DFT results

With PBE, we obtain for ordered ZnS$_{0.5}$Se$_{0.5}$ in P3m1 ((0001) in-plane biaxial strain of -0.5%) a lowest zone-center optical phonon frequency (negative if imaginary) of 60.66 cm-1, an ε$_∞$ (isotropic average) of 6.501 and a static refractive index n(0) averaged over directions of 2.550.

Calculations on ordered Sc$_{0.6}$Ga$_{0.4}$N in C2/m with PET-OMAD-S+D3(BJ) (machine-learned potential) yield a lowest zone-center optical phonon frequency (negative if imaginary) of 132.1 cm-1.

Calculations on As1 Ga4 P2 Sb1 in R3m with r2SCAN+SOC yield a lowest zone-center optical phonon frequency (negative if imaginary) of 45.70 cm-1.

With PBE, we obtain for Mg5 O6 Zn1 in P2/m (-3.6% uniaxial deformation along [001], cell otherwise fixed) a lowest zone-center optical phonon frequency (negative if imaginary) of 152.6 cm-1, an ε$_∞$ (isotropic average) of 3.401 and a static refractive index n(0) averaged over directions of 1.844.

Calculations on gamma-GaSe in R3m (+1.2% biaxial strain in the (0001) plane) with LDA yield a lowest zone-center optical phonon frequency (negative if imaginary) of 57.30 cm-1.

With WC, we obtain for Ag1 Cd1 Mg2 in Fm-3m a lowest zone-center optical phonon frequency (negative if imaginary) of 89.37 cm-1.

Calculations on MgCd2PbO4 in Amm2 with MACE-MPA-0 (machine-learned potential) yield a lowest zone-center optical phonon frequency (negative if imaginary) of -27.87 cm-1.

Calculations on Ca1 Si1 V1 in P4/nmm with MACE-MPA-0 (machine-learned potential) yield a lowest zone-center optical phonon frequency (negative if imaginary) of 78.93 cm-1.

With SevenNet-0+D3(BJ) (machine-learned potential), we obtain for La1 Li1 O2 in R-3m a lowest zone-center optical phonon frequency (negative if imaginary) of -151.1 cm-1.

With r2SCAN+D3(BJ), we obtain for BaSrTi2O6 in P4mm (+2.4% uniaxial strain along [100]) a lowest zone-center optical phonon frequency (negative if imaginary) of -221.6 cm-1.

With PBEsol, we obtain for HfTiO4 in Pmc21 (+1.5% biaxial strain in the (100) plane, other dimensions held) a lowest zone-center optical phonon frequency (negative if imaginary) of 32.42 cm-1, an ε$_∞$ (isotropic average) of 3.688 and a static refractive index n(0) averaged over directions of 1.920. Measurements on HfTiO4 (orthorhombic, Pbcn) find a refractive index of 2.2 (film, at 550 nm, annealed, XPS Hf:Ti 0.38:0.62).

Calculations on ordered W$_{0.5}$Mo$_{0.5}$Te$_2$ in P-6m2 with optB88-vdW yield a lowest zone-center optical phonon frequency (negative if imaginary) of 19.39 cm-1.

Calculations on a sheet of GeS2 (+1.6% biaxial strain in its plane) with SevenNet-l3i5 (machine-learned potential) yield a lowest zone-center optical phonon frequency (negative if imaginary) of 117.4 cm-1.

Calculations on ZrTa3Si8 in Amm2 with SevenNet-l3i5 (machine-learned potential) yield a lowest zone-center optical phonon frequency (negative if imaginary) of 83.08 cm-1.

Calculations on wurtzite AlN in P63mc with PBE yield a lowest zone-center optical phonon frequency (negative if imaginary) of 235.0 cm-1.

Calculations on ordered HgS$_{0.25}$Se$_{0.75}$ in Cm with PET-MAD-S 1.6 (machine-learned potential) yield a lowest zone-center optical phonon frequency (negative if imaginary) of 19.39 cm-1.